At the LAK on r2SCAN geometries level, an O atom (bonded to 2 Ga and 1 Zn; 2.48 Å from the defect) at an O vacancy with one H 2.1 Å away (charge -1; as H on metal; the missing O was bonded to 1 Ga and 3 Zn; the metals nearest to the vacant site are Ga at 1.7 Å, Zn at 1.8 Å, Zn at 2.0 Å, Zn at 2.6 Å and Zn at 2.7 Å) in melt-quenched amorphous InGaZnO₄ (quench rate 270 K/ps) (remark: such values missed their lab check; a learned potential made the glass; it may ionize in a larger cell; metals trap two of the electrons, and in HSE06 such forms are almost never as stable as charge +1; includes a lasting rearrangement of the glass) shows a quadrupole coupling C_Q of ¹⁷O of 5.03 MHz. According to HSE06 on r2SCAN geometries, an O atom (bonded to 3 Ga; 1.98 Å from the defect) at interstitial H (charge +1; as a hydroxyl; nearest metals Zn at 2.4 Å, Ga at 2.6 Å, In at 2.7 Å, Ga at 2.9 Å and Ga at 3.3 Å) in a-In–Ga–Zn–O with cation ratio In:Ga:Zn = 1:4:1 (remark: such values missed their lab check; a learned potential made the glass) has a quadrupole coupling C_Q of ¹⁷O of 4.88 MHz. At the r2SCAN level, an O atom (bonded to 1 Ga and 2 Zn; 2.85 Å from the defect) (the higher in coupling of 2 such) at interstitial H (charge -1; as H on metal; nearest metals Zn at 1.6 Å, Zn at 1.9 Å, Zn at 2.7 Å, Ga at 2.9 Å and Zn at 3.3 Å) in a-In–Ga–Zn–O with cation ratio In:Ga:Zn = 1:3:6 (remark: such values missed their lab check; a learned potential made the glass; usually not the lowest form at this charge; includes a lasting rearrangement of the glass) shows a quadrupole coupling C_Q of ¹⁷O of 5.06 MHz and a field-gradient asymmetry η of 0.49. According to HSE06 on r2SCAN geometries, an O atom (bonded to 1 Ga and 2 Zn; 3.24 Å from the defect) at an O vacancy (charge +2; the missing O was bonded to 1 Ga and 2 Zn; nearest metals Zn at 2.0 Å, Zn at 2.7 Å, Ga at 2.7 Å, Zn at 2.8 Å and Zn at 3.0 Å) in amorphous Ga-Zn-O with Ga:Zn = 1:5 (remark: such values missed their lab check; a learned potential made the glass; includes a lasting rearrangement of the glass; the sign means little, as η is near 1) has a quadrupole coupling C_Q of ¹⁷O of -3.99 MHz. According to r2SCAN, an O atom (bonded to 4 In; 2.58 Å from the defect) at an O vacancy holding one H (charge +1; as H on metal; the missing O was bonded to 3 In and 1 Ga; nearest metals In at 2.2 Å, In at 2.2 Å, In at 2.2 Å, Ga at 2.3 Å and Ga at 4.0 Å) in amorphous In-Ga oxide (In:Ga = 2:1) (remark: such values missed their lab check; a learned potential made the glass) has a quadrupole coupling C_Q of ¹⁷O of 1.10 MHz and a field-gradient asymmetry η of 0.61. According to r2SCAN, an O atom (bonded to 4 In; 1.74 Å from the defect) at interstitial H (charge +1; as a hydroxyl; nearest metals In at 2.6 Å, In at 2.6 Å, In at 2.6 Å, In at 2.7 Å and In at 2.8 Å) in am-In₂O₃ (remark: such values missed their lab check; a learned potential made the glass) has a quadrupole coupling C_Q of ¹⁷O of 2.44 MHz and a field-gradient asymmetry η of 0.54. At the HSE06 on r2SCAN geometries level, an O atom (bonded to 3 In and 1 Ga; 2.75 Å from the defect) at an O vacancy holding two H (charge +2; as one H on metal and a hydroxyl; the missing O was bonded to 3 In and 1 Ga; nearest metals In at 2.1 Å, In at 2.2 Å, Ga at 2.4 Å, In at 2.4 Å and Ga at 3.7 Å) in a-In–Ga–Zn–O with cation ratio In:Ga:Zn = 3:2:1 (remark: such values missed their lab check; a learned potential made the glass) shows a quadrupole coupling C_Q of ¹⁷O of -1.61 MHz. At the r2SCAN level, an O atom (bonded to 4 Zn; 3.80 Å from the defect) at an O vacancy (charge +2; the missing O was bonded to 1 In, 1 Ga and 2 Zn; nearest metals Zn at 1.9 Å, Zn at 2.2 Å, Ga at 2.4 Å, In at 2.6 Å and Zn at 3.1 Å) in a-In–Ga–Zn–O with cation ratio In:Ga:Zn = 5:1:6 (remark: such values missed their lab check; a learned potential made the glass) shows a quadrupole coupling C_Q of ¹⁷O of 1.54 MHz and a field-gradient asymmetry η of 0.89. At the LAK on r2SCAN geometries level, an O atom (bonded to 3 Ga at 1.83 to 1.90 Å) in amorphous Ga-Zn-O with Ga:Zn = 5:1 (defect-free, quenched sample 6) (remark: such values missed their lab check; a learned potential made the glass) shows a quadrupole coupling C_Q of ¹⁷O of 6.22 MHz. According to LAK on r2SCAN geometries, an O atom (bonded to 3 In and 1 Zn; 2.87 Å from the defect) at interstitial H (charge +1; as a hydroxyl; nearest metals Zn at 2.3 Å, In at 2.6 Å, In at 2.6 Å, In at 2.6 Å and In at 3.0 Å) in amorphous In-Ga-Zn oxide (In:Ga:Zn = 3:1:1) (remark: such values missed their lab check; a learned potential made the glass; the structure isn't a minimum in HSE06; includes a lasting rearrangement of the glass) has a quadrupole coupling C_Q of ¹⁷O of 1.24 MHz. According to LAK on r2SCAN geometries, an O atom (bonded to 1 In and 3 Zn at 1.92 to 2.13 Å) in amorphous In-Zn-O with In:Zn = 1:3 (defect-free, quenched sample 6) (remark: such values missed their lab check; a learned potential made the glass; the sign means little, as η is near 1) has a quadrupole coupling C_Q of ¹⁷O of 1.84 MHz. According to LAK on r2SCAN geometries, an O atom (bonded to 1 In, 1 Ga and 1 Zn; 3.71 Å from the defect) at interstitial H (charge -1; as a hydroxyl; nearest metals Ga at 2.5 Å, Zn at 2.6 Å, Zn at 2.6 Å, Zn at 2.9 Å and Ga at 2.9 Å) in a-In–Ga–Zn–O with cation ratio In:Ga:Zn = 1:1:4 (remark: such values missed their lab check; a learned potential made the glass; it may ionize in a larger cell; metals trap two of the electrons, and in HSE06 such forms are almost never as stable as charge +1) has a quadrupole coupling C_Q of ¹⁷O of 3.79 MHz. According to LAK on r2SCAN geometries, an O atom (bonded to 2 In and 1 Ga at 1.84 to 2.30 Å) in amorphous In-Ga-O with In:Ga = 3:1 (defect-free, quenched sample 8) (remark: such values missed their lab check; a learned potential made the glass) has a quadrupole coupling C_Q of ¹⁷O of 4.80 MHz. At the HSE06 on r2SCAN geometries level, an O atom (bonded to 3 In and 1 Ga; 2.66 Å from the defect) at an O vacancy (charge +2; the missing O was bonded to 2 In and 2 Ga; nearest metals Ga at 2.4 Å, In at 2.5 Å, Ga at 2.6 Å, In at 2.9 Å and In at 3.6 Å) in a-In–Ga–Zn–O with cation ratio In:Ga:Zn = 2:3:1 (remark: such values missed their lab check; a learned potential made the glass) shows a quadrupole coupling C_Q of ¹⁷O of -1.90 MHz. According to HSE06 on r2SCAN geometries, an O atom (bonded to 3 Ga; 3.44 Å from the defect) at an O vacancy holding one H (charge -1; as H on metal; the missing O was bonded to 1 In and 2 Ga; nearest metals Ga at 1.6 Å, Ga at 2.0 Å, In at 2.2 Å, Ga at 3.3 Å and Ga at 3.3 Å) in amorphous In-Ga-O with In:Ga = 1:5 (remark: such values missed their lab check; a learned potential made the glass; metals trap two of the electrons, and in HSE06 such forms are almost never as stable as charge +1) has a quadrupole coupling C_Q of ¹⁷O of 6.31 MHz. According to LAK on r2SCAN geometries, an O atom (bonded to 1 In, 1 Ga and 1 Zn; 2.93 Å from the defect) at an O vacancy with one H 3.6 Å away (charge -1; as H on metal; the missing O was bonded to 3 In and 1 Ga; the metals nearest to the vacant site are Zn at 1.5 Å, Ga at 1.6 Å, In at 2.5 Å, Zn at 2.8 Å and Zn at 3.5 Å) in a-In–Ga–Zn–O with cation ratio In:Ga:Zn = 3:1:2 (remark: such values missed their lab check; a learned potential made the glass; it may ionize in a larger cell; metals trap two of the electrons, and in HSE06 such forms are almost never as stable as charge +1) has a quadrupole coupling C_Q of ¹⁷O of 3.85 MHz.